Computed values

compound & case & method & remark & NQCC C_Q for ¹⁷O [MHz] \\
\hline
amorphous indium zinc oxide with an atomic In:Zn ratio of 2:1 & O atom (bonded to 2 In and 1 Zn; 1.73 Å from the defect) at interstitial H (charge +1; as a hydroxyl; nearest metals Zn at 2.4 Å, In at 2.7 Å, In at 2.7 Å, Zn at 2.8 Å and In at 2.9 Å) & HSE06 on r²SCAN geometries & such values missed their lab check; a learned potential made the glass; includes a lasting rearrangement of the glass & 2.30 \\